## Bi adatom on Os(0001)
r²SCAN+rVV10 results
distance to the nearest Os atom (at the easiest hop's saddle): 2.70 Å
height above the clean surface's outermost atom (at the easiest hop's saddle): 2.31 Å
Bader charge (at the easiest hop's saddle): 0.36 e
magnitude of its Hirshfeld spin moment (at the easiest hop's saddle): 0.00 μB